DFT results

crystal	case	theory	remark	result
InGaZnO₄ (amorphous, low density, 4.75 g/cm³)	undefected host, quenched structure no. 8	HSE06 ΔSCF on r2SCAN geometries	such values missed their lab check; a learned potential made the glass	change in the mean binding-energy difference O 1s less In 3d (relative to crystalline In2O3) 0.00 eV; change in the mean binding-energy difference O 1s less Ga 2p (relative to crystalline β-Ga2O3) -0.35 eV; change in the mean binding-energy difference O 1s less Zn 2p (relative to crystalline ZnO) -0.46 eV
amorphous In-Ga-Zn oxide (In:Ga:Zn = 1:2:1)	defect-free, quenched sample 2	r2SCAN ΔSCF	such values missed their lab check; a learned potential made the glass	change in the mean binding-energy difference O 1s less In 3d (relative to crystalline In2O3) 0.08 eV; change in the mean binding-energy difference O 1s less Ga 2p (relative to crystalline β-Ga2O3) -0.27 eV; change in the mean binding-energy difference O 1s less Zn 2p (relative to crystalline ZnO) -0.36 eV
amorphous InGaZnO_x (In/Ga/Zn molar ratio 1/3/6)	undefected host, quenched structure no. 3	LAK ΔSCF on r2SCAN geometries	such values missed their lab check; a learned potential made the glass	change in the mean binding-energy difference O 1s less In 3d (relative to crystalline In2O3) 0.25 eV; change in the mean binding-energy difference O 1s less Ga 2p (relative to crystalline β-Ga2O3) -0.22 eV; change in the mean binding-energy difference O 1s less Zn 2p (relative to crystalline ZnO) -0.23 eV
amorphous InZnO_x (In/Zn = 1/3)	pristine	r2SCAN ΔSCF	such values missed their lab check; a learned potential made the glass	change in the mean binding-energy difference O 1s less In 3d (relative to crystalline In2O3, mean over 4 quenched samples) 0.02 eV; change in the mean binding-energy difference O 1s less In 3d (relative to crystalline In2O3, lowest of 4 quenched samples) 0.01 eV; change in the mean binding-energy difference O 1s less In 3d (relative to crystalline In2O3, highest of 4 quenched samples) 0.03 eV; scatter (1σ) of the change in the mean binding-energy difference O 1s less In 3d (over 4 quenched samples) 0.01 eV; change in the mean binding-energy difference O 1s less Zn 2p (relative to crystalline ZnO, mean over 4 quenched samples) -0.50 eV; change in the mean binding-energy difference O 1s less Zn 2p (relative to crystalline ZnO, lowest of 4 quenched samples) -0.57 eV